crystal, symmetry, case, theory, remark, result
am-SiO2 with a surface OH concentration of 4.1 per nm², -, "C atom (in C2H5Ga; bonded to 2 H, C and Ga) of the adsorbed product of the step O-H* + O-GaEt2* → (O)2GaEt* + C2H6 (earlier: GaEt3 binds at O-H and loses Et as C2H6), θ = 0.69 nm⁻²", HSE06 ΔSCF on r²SCAN+rVV10 geometries, "its lab check passed, but had no case like this; one small patch, and a learned potential made the glass; the surface is metastable, as it has a lower form; the product may have lower forms", C 1s core-electron binding energy (CEBE) from the adsorbate-free substrate's vacuum level on a scale anchored to one measured line 290.54 eV
gas-phase DEA reaction WF5(NH2) + e⁻ → WF4(NH2)⁻ + F, -, -, ωB97M-V//ωB97X-D3(BJ), not checked against measurements, thermochemical reaction threshold ΔE(0 K) 2.70 eV
YAuSi, No. 194, at the r2SCAN equilibrium geometry, LAK, -, "(ρ₀λ)_a, constant mean free path 22.6 ×10⁻¹⁶ Ω m²; product of bulk resistivity and electron mean free path for current along c, with constant mean free path 22.5 ×10⁻¹⁶ Ω m²; resistivity × mean free path (constant MFP, based on direction-averaged conductivity) 22.6 ×10⁻¹⁶ Ω m²"
tetragonal (P42/nmc) HfO2 with Sc on 6.25% of the cation sites and compensating vacancies on 1.56% of the O sites, -, "clamped to the polar phase's (111) plane at +1% biaxial strain, in its own lowest orientation, one quasi-random Hf30Sc2O63 cell", DFT-r2SCAN, "not checked against measurements; the tetragonal cell is distorted, and is tetragonal only on average", smallest pseudocubic lattice constant 5.058 Å; intermediate pseudocubic lattice constant 5.112 Å; longest pseudocubic lattice parameter 5.175 Å
c-Si, -, "Si vacancy, net magnetization 1 μB (q = -1), 0 μB (q = -2)", DFT-r2SCAN, the spin is unsure; a lower electronic state was found; one vibration describes it poorly; such values missed their lab check, "Huang–Rhys factor S for relaxation in charge state -1 from the geometry of charge state -2 8.8; accepting-mode phonon energy ħΩ for charge state -1, along the -1/-2 configuration coordinate 14 meV; Huang–Rhys factor S for relaxation in charge state -2 from the geometry of charge state -1 20; accepting-mode phonon energy ħΩ for charge state -2, along the -1/-2 configuration coordinate 18 meV"
an isolated pair of neutral Ca and W atoms, -, "lowest electronic state found, spin-unrestricted", scalar-relativistic r²SCAN, -, ⟨S²⟩ value at R = 0.7 Å 0.00; ⟨S²⟩ value at R = 0.8 Å 0.00; ⟨S²⟩ value at R = 0.9 Å 2.01; ⟨S²⟩ value at R = 1 Å 2.01; ⟨S²⟩ value at R = 1.1 Å 2.01; ⟨S²⟩ value at R = 1.2 Å 2.01
clean Ge(100)-p(2×2) surface with asymmetric dimers, -, "C atom (in CO; bonded to O, and to Ge of the surface) of reacted Mo(CO)6 (split into C5MoO5 (on Ge) and CO (on Ge)), θ = 0.78 nm⁻²", PBEsol ΔSCF on r²SCAN+rVV10 geometries, "not checked against measurements; other products may be lower; less sure, as electrons probably drifted into a level that the hole pulls down", core-level C 1s binding-energy shift (relative to C bonded to O and Mo in gaseous hexacarbonylmolybdenum) -2.10 eV
H at an interstitial site in amorphous In-Sn oxide (In:Sn = 9:1 at. ratio), -, realization no. 5 of the 153-atom cell, HSE06 (relaxed in HSE06) + transition-state theory with r²SCAN prefactors, "a learned potential made the glass; the activation energy is too high, to judge by measurements", "activation energy of the defect's diffusivity at charge +1, 100 to 400 °C 1.03 eV; log10 D0 (cm²/s), q = +1, 100–400 °C -2.6"